Task: estimate the r2SCAN meta-GGA result for Al₂Lu [Fd3̄m] (on the lattice of YAl2).
Answer: electronic density of states near the Fermi level (within about 0.2 eV) 0.539 states/eV per atom, unscreened plasma energy averaged over polarisation directions 4.389 eV and direction-averaged resistivity scaling figure of merit (ρ_0λ) 14.18 10⁻¹⁶ Ω m²

Q: What does DFT (PBEsol) give for CsCl-type InRh [Pm3̄m]?
A: The electronic density of states near the Fermi level (within about 0.2 eV) is 0.552 states/eV per atom and the avg. Fermi velocity v_F is 3.850 10⁵ m/s.

Task: estimate the rSCAN result for Ba [Im-3m].
Answer: electronic density of states near the Fermi level (within about 0.2 eV) 1.271 states/eV per atom and avg. Fermi velocity v_F 3.759 10⁵ m/s

Q: What does PW91 give for face-centered cubic Ti?
A: The electronic density of states near the Fermi level (within about 0.2 eV) is 1.657 states/eV per atom and the avg. Fermi velocity v_F is 3.554 10⁵ m/s.